Calculated properties

Within optB88-vdW//r2SCAN+rVV10, the reaction Ge2H6 → GeH3* + GeH3* on adsorbate-free Si(100) with p(2×2) dimer buckling (1.18 nm² cell) (remark: not checked against measurements; other bonds change too) is found to have a reaction energy to the adsorbed products relative to the separated reactants (annealed surface) of -2.47 eV. gaseous Cr(PF3)2 (name: bis(trifluorophosphine)chromium) was studied in binary-encounter-Bethe (BEB) theory on Hartree-Fock orbitals with an ωB97M-V threshold (remark: not checked against measurements; Hartree-Fock's electronic state may differ from DFT's), where its maximum total EI cross section equals 13.9 Å² and its incident electron energy at maximum ionization cross section equals 108 eV. Within harmonic transition-state theory on RPBE//rev-vdW-DF2, C5H5* → cyclo[CCHCHCHCH]* + H* on Al/Ir-terminated IrAl(110) is found to have a log₁₀ of the forward rate constant kf (s⁻¹) at 200 °C of 5.5, a log₁₀ of the forward rate constant kf (s⁻¹) at 300 °C of 6.9, a log₁₀ of the forward rate constant kf (s⁻¹) at 400 °C of 7.9 and a 300 °C reverse rate constant per site at unit coverages, log10(k/s⁻¹) of 8.0. Within PBEsol, Al-site S at the [1-10] symmetric tilt Σ3 (111) grain boundary in CsCl-type RhAl (one solute atom per 0.61 nm²) (remark: not checked against measurements) is found to have a min E_seg vs. substitutional solute in bulk RhAl (E_seg < 0: segregation favored) of -1.79 eV. substitutional Ti at the Co site 0.1 Å below the Co/Si-terminated CoSi(100) surface was studied in r2SCAN+rVV10 on rescaled rev-vdW-DF2 geometries (remark: the same calculation in rev-vdW-DF2 missed its lab check on pure metals; the slab may have a lower magnetic state), where its seg. energy (ref. like site at depth 4.3 Å, negative favors this site) equals -1.38 eV. An O atom (bonded to 1 In and 2 Ga; 3.45 Å from the defect) at an O vacancy (charge +2; the missing O was bonded to 1 In, 1 Ga and 1 Zn; nearest metals In at 2.8 Å, Zn at 2.9 Å, Ga at 3.1 Å, In at 3.3 Å and Ga at 3.5 Å) in a-In–Ga–Zn–O with cation ratio In:Ga:Zn = 2:3:1 was studied in HSE06 on r2SCAN geometries (remark: such values missed their lab check; a learned potential made the glass; includes a lasting rearrangement of the glass), where its C_Q(¹⁷O) equals 5.96 MHz. Within PBE0-D3(BJ)//ωB97X-D3(BJ), the gas-phase dissociative ionization e⁻ + WF5(NEtMe) → WF4(NEtMe)⁺ + F + 2 e⁻ (remark: not checked against measurements) is found to have a thermodynamic energy threshold E_thr at 0 K of 12.00 eV. Re substituting for Si (Re_Si) in 4H-SiC (space group P63mc) (on the quasi-cubic site of Si, net spin 2 μB at charge +1 and 1 μB at charge 0) was studied in r2SCAN + one-dimensional multiphonon theory with HSE06 coupling (remark: other routes probably dominate; such values missed their lab check badly, and real capture can be far faster), where its direct nonradiative multiphonon hole capture cross section at room temperature, initial charge state 0 equals 1.3e-24 cm². Within harmonic transition-state theory on rev-vdW-DF2, the reaction CH2CC* + O* → CHCC* + OH* on the Co(0001) surface (remark: this method missed its lab check on barriers) is found to have a log₁₀(k1/s⁻¹), forward step, per site with θ = 1 for each adsorbed reactant, T = 200 °C of 0.6, a log₁₀(k1/s⁻¹), forward step, per site with θ = 1 for each adsorbed reactant, T = 300 °C of 2.8, a log₁₀(k1/s⁻¹), forward step, per site with θ = 1 for each adsorbed reactant, T = 400 °C of 4.3 and a 300 °C reverse rate constant per site at unit coverages, log10(k/s⁻¹) of 6.1. The vacancy–vacancy complex (V_Al–V_O) in α-Al2O3 (space group R-3c) (charge -1) was studied in r²SCAN (remark: such values missed their lab check), where its initial-state O 1s core-level binding energy shift relative to the pristine crystal for an atom 3.0 Å from the defect center (higher value of 2 inequivalent site types at that distance) equals -0.09 eV, its O 1s EB(defective) − EB(pristine) in the initial-state picture for an atom 3.2 Å from the defect centre equals 0.25 eV and its O 1s EB(defective) − EB(pristine) in the initial-state picture for an atom 3.4 Å from the defect centre equals 0.32 eV. Within r2SCAN+rVV10, AlN(0001) with three F for every four top Al atoms and adsorbed HfCl4 (coverage 1.00 per nm², intact) (remark: the slab has an unscreened polarization field; a bond of the surface opens) is found to have a shortest bond from adsorbate Cl to surface Al of 2.30 angstrom, a shortest bond from adsorbate Hf to surface F of 2.12 angstrom and a largest change in d(Hf–Cl) from the free to the adsorbed molecule of 0.332 angstrom. A Zn atom (bonded to 5 O; 3.47 Å from the defect) at interstitial H (charge -1; as H on metal; nearest metals Zn at 1.8 Å, In at 1.9 Å, Zn at 2.5 Å, Ga at 2.8 Å and In at 3.1 Å) in low-density amorphous InGaZnO4 (5.53 g/cm³) was studied in r²SCAN (remark: such values missed their lab check; a learned potential made the glass; usually not the lowest form at this charge), where its ⁶⁷Zn quadrupole coupling constant (C_Q) equals -14.6 MHz and its asymmetry parameter η of the electric field gradient tensor equals 0.69.